When the (0001) surface plane of HgSnB2O6 [R-3] is calculated with band alignment in G0W0 (on r2SCAN's bands) (remark: about 1.1 eV more on a face of like energy), the ionisation energy by G0W0 is 7.90 eV and the electron affinity by G0W0 at the most stable face is 3.67 eV.
We ran r2SCAN+rVV10 on Zn5CuS5Br [Pmc21] and found that its density is 4.38 g/cm³, its energy above competing phases is 34 meV/atom and its cohesive energy is 3.29 eV/atom.
When W2ZrBa4O12 [R-3m] is calculated with DFT (r2SCAN), the shear modulus is 45 GPa and the Young's modulus is 117 GPa.
We ran a search for hops corrected in HSE06 (with a learned potential, which alone relaxed some or all structures) on GdAsO4 [P4/nbm] and found that its migration barrier for interstitial H along the easiest path, by HSE06 is 1.09 eV.
We ran DFT (r2SCAN) on Bi3Ba7NaSe3 [R3] and found that its shear modulus is 14 GPa and its Young's modulus is 37 GPa.
When the (113) surface of K2Sr8Te9 [P2/m] is calculated with HSE06, as a correction to r2SCAN+rVV10 (remark: about 0.4 eV more on a face of like energy), the ionisation energy by HSE06 at the most stable face is 4.59 eV and the electron affinity by HSE06 is 2.56 eV.
When ReW [P42/mmc] is calculated with DFT (r2SCAN), the formation energy is 0.07 eV per atom.
We ran r2SCAN+rVV10 on Ga2S3 [P21] and found that its electrons' least distance to the next band, among the states near their edge is 0.21 eV, its electron mass in the lightest direction is 0.31 mₑ, its electron mass in the heaviest direction is 0.46 mₑ, its distance from the electrons' edge to the other spin's is 0.00 eV, its electrons' distance to the next band at their edge is 0.29 eV and its holes' least distance to the next band, among the states near their edge is 0.04 eV.
We ran DFT (r2SCAN) on Mg10Y2CaSr3Li2N12 [P3m1] and found that its calculated band gap is 1.21 eV.
When the (100) surface plane of Al4NiFe3 [P4/mmm] is calculated with DFT (r2SCAN), the surface energy is 1.94 J/m².
When TiSi6B4H16F24 [C2] is calculated with r2SCAN+rVV10, the energy above competing phases is 29 meV/atom.
When the (111) surface of L12 Pt3Pb [Pm-3m] is calculated with the study of a molecule's splitting in DFT (r2SCAN, on a path from the gas that only a learned potential relaxed) (remark: on (111)), the barrier to splitting gaseous H2S in r2SCAN is 0.00 eV.